crystal & method & remark & distance to the nearest Al atom (at its lowest site) [Å] & height above the clean surface's outermost atom (at its lowest site) [Å] & Bader charge (at its lowest site) [e] & magnitude of its Hirshfeld spin moment (at its lowest site) [μB] \\
\hline
a single O adatom on Al(100) & r2SCAN+rVV10 & the adatom is metastable, as it's lower once it enters or rearranges the surface; the adatom is partly embedded, or the surface buckles under it & 1.80 & 0.88 & -1.82 & 0.00 \\